First-principles data

formula  space group  system  functional  result  experimental value
Zr3Ta6PbSnC7  P3m1  -  r2SCAN  volumetric mass density 11.54 g/cm3; energy above the convex hull of competing phases 90 meV per atom; energy of cohesion 7.56 eV/atom; total DOS at the Fermi energy 0.36 per eV per atom  -
Ba2ScSbO3  P4/nmm  -  r²SCAN+rVV10  volumetric mass density 5.64 g/cm3; energy above the convex hull of competing phases 59 meV per atom; energy of cohesion 5.66 eV/atom; total DOS at the Fermi energy 0.15 per eV per atom  -
As3CoFe4Ge  Cm, no. 8  -  r2SCAN  volumetric mass density 6.99 g/cm3; energy of cohesion 3.98 eV/atom; total DOS at the Fermi energy 0.332 per eV per atom  -
BaO4  I4_1/amd, no. 141  -  r2SCAN  volumetric mass density 1.67 g/cm3; energy above the convex hull of competing phases 142 meV per atom; energy of cohesion 3.80 eV/atom  -
C3Cd2V4  P-3m1, no. 164  -  r2SCAN  volumetric mass density 7.14 g/cm3; energy above the convex hull of competing phases 70 meV per atom; energy of cohesion 5.27 eV/atom; total DOS at the Fermi energy 0.53 per eV per atom  -
FeMn2Rh4Sn  Pmmn, no. 59  -  r2SCAN  volumetric mass density 9.92 g/cm3; energy above the convex hull of competing phases 14 meV per atom; energy of cohesion 4.98 eV/atom; total DOS at the Fermi energy 0.14 per eV per atom  -
beta-Ag2Te  P21/c  -  r2SCAN  volumetric mass density 8.24 g/cm3; energy above the convex hull of competing phases 9 meV per atom; energy of cohesion 2.76 eV/atom; total DOS at the Fermi energy 0.01 per eV per atom  density 8.4 g/cm³ (hessite, monoclinic, specific gravity of mineral), cohesive energy 2.82 eV per atom (heats of formation)
Ba4Cu4GaMn  P2/m, no. 10  -  r²SCAN+rVV10  volumetric mass density 4.98 g/cm3; energy above the convex hull of competing phases 57 meV per atom; energy of cohesion 3.27 eV/atom; total DOS at the Fermi energy 0.72 per eV per atom  -
BeBiHSr  P3m1, no. 156  -  r2SCAN  volumetric mass density 6.29 g/cm3; energy above the convex hull of competing phases -8 meV per atom; energy of cohesion 3.14 eV/atom  -
KLiS30Se6Ta2W16  P-3m1, no. 164  -  r²SCAN+rVV10  volumetric mass density 6.93 g/cm3; energy above the convex hull of competing phases 8 meV per atom; energy of cohesion 5.62 eV/atom  -
ordered inverse spinel Ga2MgO4  P4_122, no. 91  -  r2SCAN  volumetric mass density 5.34 g/cm3; energy above the convex hull of competing phases -54 meV per atom; energy of cohesion 5.05 eV/atom  Ga2MgO4 (spinel, Fd-3m): density 5.298 g/cm³ (X-ray density)
BrC6S2Sc6Ta3  P6_3/mmc, no. 194  without spin polarization  r2SCAN  volumetric mass density 6.88 g/cm3; energy of cohesion 6.84 eV/atom; total DOS at the Fermi energy 0.252 per eV per atom  -